Computed values

Zr3Ni6Ga2 in Im-3m
functional: r2SCAN meta-GGA
closest Ni–Ga contact distance: 2.41 Å
closest Zr–Ni contact distance: 2.67 Å